Calculated properties

Q: What does HSEsol give for trigonal EuSiN2 (space group P3m1)?
A: The largest on-site spin moment is 6.664 μ_B.

Q: What does RPBE give for a sheet of WMoSe3Te (+0.75% uniaxial strain in its plane, at right angles to a shortest lattice vector)?
A: The me* is 0.48 m_e.

Q: What does optB88-vdW give for Mo3Ru3P2 (space group Pm)?
A: The mean density of states in a window of roughly ±0.2 eV centred on EF is 0.721 states/eV per atom.

Task: estimate the LDA result for orthorhombic ordered W0.25Mo0.75N (space group Imm2) (-2.4% axial strain in the [001] direction).
Answer: length of lattice vector a 2.852 Å, b 11.37 Å, lattice parameter c 4.793 Å, theoretical density 11.28 g/cm^3, mean nearest-neighbour distance 2.136 Å and shortest Mo nearest-neighbour distance 2.134 Å